First-principles data

formula	space group	theory	result
SrIr<sub>2</sub>Ga<sub>2</sub>B	P4/mmm	DFT (r2SCAN)	electrons per atom (filled shells, Ir 5d) 7.9; band centre from the Fermi level (filled shells, Ir 5d) -4.23 eV; electrons per atom (filled shells, Ga 4s) 1.2; band centre from the Fermi level (filled shells, Ga 4s) -7.56 eV; electrons per atom (filled shells, Ga 4p) 2.4; band centre from the Fermi level (filled shells, Ga 4p) -3.73 eV
Pd<sub>8</sub>In<sub>2</sub>Te	P4/mmm	DFT (r2SCAN)	electrons per atom (filled shells, Pd 4d) 9.3; band centre from the Fermi level (filled shells, Pd 4d) -2.80 eV; electrons per atom (filled shells, In 5s) 1.1; band centre from the Fermi level (filled shells, In 5s) -6.00 eV; electrons per atom (filled shells, In 5p) 1.9; band centre from the Fermi level (filled shells, In 5p) -3.75 eV